Simulation summary

formula & symmetry & theory & remark & result & measured \\
\hline
TiV3Pb2Ge2 & P3m1 & r2SCAN meta-GGA & - & crystallographic density D$_{x}$ 8.265 g/cm3; mean distance to the closest neighbouring atom 2.587 angstrom; cell length a 3.598 angstrom; unit-cell parameter c 13.62 angstrom; ⟨d⟩ from the Pb site to its 6 NNs 2.899 angstrom & - \\
Ta8Ru3Cd & P4/mmm & r2SCAN meta-GGA & - & crystallographic density D$_{x}$ 15.11 g/cm3; mean distance to the closest neighbouring atom 2.785 angstrom; cell length a 3.196 angstrom; unit-cell parameter c 20.04 angstrom; ⟨d⟩ from the Cd site to its 8 NNs 2.945 angstrom & - \\
SnZrTiSe$_{6}$ & P312 & r²SCAN+rVV10 & - & crystallographic density D$_{x}$ 5.381 g/cm3; mean distance to the closest neighbouring atom 2.610 angstrom; cell length a 6.483 angstrom; unit-cell parameter c 6.203 angstrom; ⟨d⟩ from the Ti site to its 6 NNs 2.584 angstrom & - \\
Zr$_{2}$V$_{2}$Se$_{7}$Te & Pm & r²SCAN+D3(BJ) & - & crystallographic density D$_{x}$ 5.690 g/cm3; mean distance to the closest neighbouring atom 2.581 angstrom; cell length a 6.315 angstrom; lattice constant b 3.625 angstrom; unit-cell parameter c 12.30 angstrom; conventional-cell β 90.19 ° & - \\
SnO2 & I-42d & DFT (PBEsol) & - & crystallographic density D$_{x}$ 3.796 g/cm3; mean distance to the closest neighbouring atom 1.955 angstrom; cell length a 5.791 angstrom; unit-cell parameter c 7.863 angstrom; ⟨d⟩ from the Sn site to its 4 NNs 1.955 angstrom & SnO2 (tetragonal, P42/mnm): density 6950 kg/m³ (293 K) \\
Zr$_{4}$Si$_{4}$Te$_{2}$SeS & Ama2 & DFT (PBEsol) & - & crystallographic density D$_{x}$ 6.052 g/cm3; mean distance to the closest neighbouring atom 2.676 angstrom; cell length a 7.207 angstrom; lattice constant b 7.229 angstrom; unit-cell parameter c 17.77 angstrom & - \\
In2Ga2Te3S & Cm & r2SCAN meta-GGA & doubtful: the cells may differ in a second way, such as a distortion that only some of them made, so their differences needn't come from the stated change & crystallographic density D$_{x}$ 5.543 g/cm3; mean distance to the closest neighbouring atom 2.647 angstrom & - \\
Pb$_{4}$AuPt$_{3}$Sr$_{2}$ & P$\bar{4}$m2 & r2SCAN meta-GGA & - & crystallographic density D$_{x}$ 11.48 g/cm3; mean distance to the closest neighbouring atom 2.907 angstrom; cell length a 4.919 angstrom; unit-cell parameter c 10.67 angstrom; average distance from the Pb site to its first coordination shell 2.780 angstrom & - \\